{"compound": "Si3C2Ge", "space_group": "Imm2", "system": "+1.6% uniaxial strain along [100]", "method": "PET-MAD-S 1.6 (machine-learned potential)", "average volume per atom [Å3/atom]": 13.2}
{"compound": "Ba5MoCr4O15 (barium molybdenum chromium oxide)", "space_group": "Amm2", "method": "PBE+U", "average volume per atom [Å3/atom]": 13.1}
{"compound": "HfZr3O8", "space_group": "P-4m2", "system": "+3.6% uniaxial strain along [001], other dimensions held", "method": "PET-OMat-S (machine-learned potential)", "E(ε) − E(0) [meV/atom]": 10.38, "stress along the uniaxial loading direction (positive for tension) [GPa]": 7.466}
{"compound": "RbFe2O6 (rubidium iron oxide)", "space_group": "Fd-3m", "method": "PET-OMat-S (machine-learned potential)", "average volume per atom [Å3/atom]": 13.5}